Calculated properties

[DFT (PBEsol)] polar orthorhombic (Pca21) ZrO2 with Gd on 12.5% of the cation sites and Ta on 12.5% of the cation sites, zero stress, single Zr24Gd4Ta4O64 SQS, homogeneous polarization switching via Pbcm, O ions crossing the cation planes (remark: not checked against measurements): switching barrier = 120.4 meV per formula unit, energy of the reversed state relative to the start, with the dopants left in place = 0.2 meV per formula unit, spontaneous polarization (half the charge switched along c) = 66.7 μC/cm²
[DFT (PBEsol)] polar orthorhombic (Pca21) ZrO2 with Y on 3.12% of the cation sites and Ta on 3.12% of the cation sites, fully relaxed at zero stress, one Zr30YTaO64 special quasirandom structure, uniform switching path that exchanges the polar and spacer layers (remark: not checked against measurements; another path to the same state is lower): switching barrier = 101.3 meV per formula unit
[r2SCAN+rVV10] polar orthorhombic (Pca21) HfO2 with Si on 6.25% of the cation sites, ε = 0% (biaxial), (111) film, Hf30Si2O64 SQS supercell, uniform P reversal, oxygen moving across the cation planes via a Pbcm structure (remark: not checked against measurements): switching barrier = 194.6 meV per formula unit, energy of the reversed state relative to the start, with the dopants left in place = 0.1 meV per formula unit, spontaneous polarization (half the charge switched along c) = 81.0 μC/cm², spontaneous polarization (normal to the film) = 47.5 μC/cm²
[HSE06 on r2SCAN+rVV10 geometries] polar orthorhombic (Pca21) Hf0.5Zr0.5O2 with Ce on 6.25% of the cation sites, film orientation (111), biaxial strain -1%, one Hf15Zr15Ce2O64 SQS, switching path: uniform, via tetragonal (remark: not checked against measurements): switching barrier = 49.7 meV per formula unit
[DFT (PBEsol)] Gd-doped wurtzite Al0.83Sc0.17N with Gd on 2.08% of cation sites, 0 GPa, one Al39Sc8GdN48 quasirandom supercell, lowest of the unconstrained ferroelectric switching paths found, 48 formula units (remark: not checked against measurements): switching barrier = 73.4 meV per formula unit
[r2SCAN+rVV10] polar orthorhombic (Pca21) ZrO2 with Ge on 12.5% of the cation sites, with the dopants filling adjacent cation planes in turn, normal to the polar phase's a axis, stress-free, Zr28Ge4O64 cell, uniform polarization reversal with oxygen crossing the cation planes, through Pbcm (remark: not checked against measurements): switching barrier = 167.3 meV per formula unit, energy of the reversed state relative to the start, with the dopants left in place = 2.4 meV per formula unit, spontaneous polarization (half the charge switched along c) = 84.2 μC/cm²
[DFT-LDA] Gd-doped wurtzite Ga0.75Sc0.25N with Gd on 16.7% of cation sites, 0 GPa, one Ga28Sc12Gd8N48 quasirandom supercell, lowest of the unconstrained ferroelectric switching paths found, 48 formula units (remark: not checked against measurements): switching barrier = 58.5 meV per formula unit
[HSE06 on r2SCAN+rVV10 geometries] polar orthorhombic (Pca21) HfO2 with Ce on 25% of the cation sites, stress-free, one quasi-random Hf24Ce8O64 cell, uniform polarization reversal through the tetragonal structure (remark: not checked against measurements; the tetragonal structure is distorted): switching barrier = 25.4 meV per formula unit
[DFT-LDA] polar Pca2₁ HfO2 with cation-site Ta and anion-site N fractions of 3.12% and 1.56% respectively, 0 GPa, one Hf31TaO63N quasirandom supercell, lowest of the unconstrained ferroelectric switching paths found, 32 formula units (remark: not checked against measurements): switching barrier = 57.9 meV per formula unit
[DFT (PBEsol)] B-doped wurtzite GaN with B on 16.7% of cation sites, (0001) film, biaxial strain ε = +3%, one Ga40B8N48 quasirandom cell, lowest-lying unconstrained +P to −P path found, 48 f.u. (remark: not checked against measurements): switching barrier = 97.5 meV per formula unit
[HSE06 on r2SCAN+rVV10 geometries] orthorhombic Pca2_1 HfO2 doped with Sn on 3.12% of the cation sites, with uncompensated vacancies on 1.56% of the O sites, fully relaxed, one Hf31SnO63 SQS, uniform switching through the tetragonal P4_2/nmc structure (remark: not checked against measurements): switching barrier = 69.3 meV per formula unit
[HSE06 on r2SCAN+rVV10 geometries] zinc- and silicon-codoped wurtzite AlN, with 8.33% and 8.33% of cation sites occupied, respectively, (0001) film, biaxial strain ε = 0%, one Al40Zn4Si4N48 quasirandom cell, lowest-lying unconstrained +P to −P path found, 48 f.u. (remark: not checked against measurements): switching barrier = 87.3 meV per formula unit
[DFT (PBEsol)] Mo-substituted orthorhombic Pca2_1 HfO2 (Mo on 12.5% of cation sites) compensated by vacancies on 6.25% of cation sites, fully relaxed at zero stress, one Hf26Mo4O64 special quasirandom structure, uniform switching path that exchanges the polar and spacer layers (remark: not checked against measurements): switching barrier = 34.1 meV per formula unit, energy of the reversed state relative to the start, with the dopants left in place = 7.2 meV per formula unit, spontaneous polarization (half the charge switched along c) = 43.4 μC/cm²
[DFT (PBEsol)] Sc-doped wurtzite GaN with Sc on 16.7% of cation sites, filling adjacent (0001) planes one after another, mechanically free, Ga40Sc8N48 cell, homogeneous polarity inversion along the layered hexagonal pathway (remark: not checked against measurements): switching barrier = 340.9 meV per formula unit, energy of the reversed state relative to the start, with the dopants left in place = 0.1 meV per formula unit
[r2SCAN+rVV10] polar orthorhombic (Pca21) Hf0.5Zr0.5O2 with Gd on 6.25% of the cation sites and compensating vacancies on 1.56% of the O sites, biaxially strained (+1%) (111) film, single Hf15Zr15Gd2O63 SQS, coherent polarization reversal by exchange of the polar and nonpolar spacer layers (remark: not checked against measurements): switching barrier = 40.7 meV per formula unit, energy of the reversed state relative to the start, with the dopants left in place = 15.8 meV per formula unit, spontaneous polarization (half the charge switched along c) = 45.7 μC/cm², spontaneous polarization (normal to the film) = 26.3 μC/cm²
[DFT-LDA] polar orthorhombic (Pca21) Hf0.5Zr0.5O2 with Ge on 6.25% of the cation sites, film orientation (111), biaxial strain 0%, one Hf15Zr15Ge2O64 SQS, switching path: uniform, via tetragonal (remark: not checked against measurements): switching barrier = 32.5 meV per formula unit, energy of the reversed state relative to the start, with the dopants left in place = 9.3 meV per formula unit, spontaneous polarization (half the charge switched along c) = 49.2 μC/cm²
[r2SCAN meta-GGA] polar orthorhombic (Pca21) ZrO2 with Y on 6.25% of the cation sites and Ta on 6.25% of the cation sites, biaxially strained (0%) (001) film, single Zr28Y2Ta2O64 SQS, coherent polarization reversal by exchange of the polar and nonpolar spacer layers (remark: not checked against measurements): switching barrier = 34.4 meV per formula unit, energy of the reversed state relative to the start, with the dopants left in place = -2.0 meV per formula unit, spontaneous polarization (half the charge switched along c) = 50.9 μC/cm²
[r2SCAN+rVV10] wurtzite Al0.67Sc0.33N with P on 8.33% of the anion sites, stress-free, one quasi-random Al32Sc16P4N44 cell, uniform polarization reversal through the layered hexagonal structure (remark: not checked against measurements): switching barrier = 191.8 meV per formula unit, energy of the reversed state relative to the start, with the dopants left in place = 10.7 meV per formula unit, spontaneous polarization (half the charge switched along c) = 105.0 μC/cm²
[HSE06 on r2SCAN+rVV10 geometries] polar orthorhombic (Pca21) ZrO2 with Ce on 6.25% of the cation sites, (111) film at -3% biaxial strain, one quasi-random Zr30Ce2O64 cell, uniform polarization reversal with oxygen crossing the cation planes, through Pbcm (remark: not checked against measurements): switching barrier = 137.5 meV per formula unit
[r2SCAN+rVV10] Ca-doped wurtzite ZnO with Ca on 8.33% of cation sites, 0 GPa, one Zn44Ca4O48 quasirandom supercell, lowest of the unconstrained ferroelectric switching paths found, 48 formula units (remark: not checked against measurements): switching barrier = 56.8 meV per formula unit
[r2SCAN+rVV10] Mg-doped wurtzite ZnO with Mg on 33.3% of cation sites, (0001) layer under equibiaxial strain of +1%, one Zn32Mg16O48 special quasi-random cell, domain-wall-free polarity inversion through the h-BN-like layered structure (remark: not checked against measurements): switching barrier = 146.3 meV per formula unit, energy of the reversed state relative to the start, with the dopants left in place = -0.1 meV per formula unit
[r2SCAN meta-GGA] polar orthorhombic (Pca21) HfO2 with Ti on 3.12% of the cation sites, stress-free, one quasi-random Hf31TiO64 cell, lowest unconstrained path found for polarization reversal in 32 formula units (remark: not checked against measurements): switching barrier = 65.1 meV per formula unit
[DFT (PBEsol)] polar orthorhombic (Pca21) HfO2 with In on 6.25% of the cation sites and Nb on 6.25% of the cation sites, stress-free, one quasi-random Hf28In2Nb2O64 cell, uniform polarization reversal with oxygen crossing the cation planes, through Pbcm (remark: not checked against measurements): switching barrier = 158.9 meV per formula unit, energy of the reversed state relative to the start, with the dopants left in place = 1.5 meV per formula unit, spontaneous polarization (half the charge switched along c) = 67.8 μC/cm²
[DFT-LDA] Lu-doped wurtzite AlN with Lu on 8.33% of cation sites, (0001) layer under equibiaxial strain of +1%, one Al44Lu4N48 special quasi-random cell, domain-wall-free polarity inversion through the h-BN-like layered structure (remark: not checked against measurements): switching barrier = 293.9 meV per formula unit, energy of the reversed state relative to the start, with the dopants left in place = 0.2 meV per formula unit, spontaneous polarization (half the charge switched along c) = 123.6 μC/cm²